When a sheet of BiSbBr6 (C2) (1 layer) is calculated with PET-MAD-S 1.6+D3(BJ) (machine-learned potential), the formation enthalpy is -0.89 eV per atom.
When Ge4 Si1 Sn3 (Amm2) is calculated with MACE-MPA-0 (machine-learned potential), the formation enthalpy is 0.21 eV per atom.
When Hf1 O4 W1 (Pc) is calculated with DFT-r2SCAN, the formation enthalpy is -2.78 eV per atom.
When Ca3 Ge1 O1 (Imma) is calculated with SevenNet-0 (machine-learned potential), the formation enthalpy is -1.60 eV per atom.